{"compound": "one Nb atom on free-standing monolayer 1T-SnS2 with two S vacancies, one in each face and as close as they can be", "system": "at the transition state for passing through", "method": "r2SCAN+rVV10", "deformation energy of the sheet [eV]": 4.40}
{"compound": "single Re atom on freestanding 1H-WSe₂ monolayer with one Se vacancy in the top Se layer", "system": "transition-state structure for through-plane migration across the sheet", "method": "r2SCAN+rVV10", "deformation energy of the sheet [eV]": 5.90}